formula & symmetry & system & method & result \\
\hline
TaTiNb$_{4}$Si$_{4}$ & P4/m & +1% biaxial strain in the (001) plane, other dimensions held & TPSS & D(E) averaged from about 0.2 eV below to about 0.2 eV above E$_{F}$ 0.562 states/eV per atom \\
SrNi$_{2}$Si$_{2}$ & I4/mmm & -3.6% biaxial strain in the (001) plane & LDA (VWN) & D(E) averaged from about 0.2 eV below to about 0.2 eV above E$_{F}$ 0.580 states/eV per atom \\
ZrAuSn$_{2}$ & P4/mmm & - & TPSS & D(E) averaged from about 0.2 eV below to about 0.2 eV above E$_{F}$ 0.495 states/eV per atom; Fermi velocity averaged over the Fermi surface 5.552 10⁵ m/s \\
Ni$_{2}$PtAl$_{3}$ & Cmmm & - & r2SCAN+rVV10 & D(E) averaged from about 0.2 eV below to about 0.2 eV above E$_{F}$ 0.379 states/eV per atom \\
LaAg$_{2}$Al$_{2}$ & I4/mmm & at 6 GPa & PBEsol+SOC & D(E) averaged from about 0.2 eV below to about 0.2 eV above E$_{F}$ 0.639 states/eV per atom \\
TiHf$_{2}$Ga & P4/mmm & - & r2SCAN-L & D(E) averaged from about 0.2 eV below to about 0.2 eV above E$_{F}$ 0.890 states/eV per atom \\
PtTe & R-3m & +2.4% uniaxial strain along [1-100], other dimensions held & N12-SX & D(E) averaged from about 0.2 eV below to about 0.2 eV above E$_{F}$ 0.377 states/eV per atom; Fermi velocity averaged over the Fermi surface 9.277 10⁵ m/s \\
BaCuSi & P6$_{3}$/mmc & - & DFT (LDA) & D(E) averaged from about 0.2 eV below to about 0.2 eV above E$_{F}$ 0.704 states/eV per atom \\
SnC & Imm2 & on the lattice of GeC & HSE03 & D(E) averaged from about 0.2 eV below to about 0.2 eV above E$_{F}$ 0.081 states/eV per atom \\
B2 PdAl & - & +2.4% biaxial strain in the (001) plane & DFT-PBEsol & D(E) averaged from about 0.2 eV below to about 0.2 eV above E$_{F}$ 0.325 states/eV per atom; Fermi velocity averaged over the Fermi surface 10.19 10⁵ m/s \\
Ag$_{4}$LaY & F-43m & - & DFT (LDA) & D(E) averaged from about 0.2 eV below to about 0.2 eV above E$_{F}$ 1.043 states/eV per atom \\
SnCdS$_{2}$ & R-3m & on the lattice of SnHgS2 & DFT-PBEsol & D(E) averaged from about 0.2 eV below to about 0.2 eV above E$_{F}$ 0.199 states/eV per atom; Fermi velocity averaged over the Fermi surface 5.335 10⁵ m/s \\